amorphous phase of InGaZnO4 (3 K/ps quench), Ga atom (bonded to 4 O; to 5 O without the defect; 3.88 Å from the defect) at an O vacancy holding two H (charge +2; as one H on metal and a hydroxyl; the missing O was bonded to 2 In and 1 Ga; nearest metals Ga at 1.9 Å, In at 2.0 Å, In at 2.3 Å, Ga at 3.3 Å and Zn at 3.6 Å)
functional: LAK on r²SCAN geometries
remark: such values missed their lab check; a learned potential made the glass
⁷¹Ga C_Q: 17.9 MHz

α-quartz O2Si, C-Ge pair (C(Si)–Ge(Si)), charge +1, spin 1/2, about C1 symmetry, nucleus: Si with 4 O at 1.61 Å, 4.12 Å from the atom with the most spin
functional: r²SCAN on HSE06 geometries
remark: the isotropic part lacks core polarization
Fermi-contact hyperfine coupling a for silicon-29: -0.71 MHz
b(²⁹Si) (A∥ = a + 2b): -0.34 MHz